Calculated properties

| Compound | Symmetry | System | Theory | Remark | Change in the rigid work of separation per La atom (from the pure crystal's) [eV] | Peak traction (in rigid separation) [GPa] | Relative change in the peak traction (from the pure crystal's) [%] |
|---|---|---|---|---|---|---|---|
| Rh | Fm-3m | brittle cleavage along a (111) sheet of La solutes occupying Rh lattice sites, La coverage 4.0 atoms nm⁻² or 1 per 4 primitive 1×1 cells, no net cell charge, cleavage through a 2.19 Å interlayer gap | r²SCAN | not checked against measurements; r2SCAN probably overstates the clean faces' magnetism | -1.62 | 24.0 | -30.6 |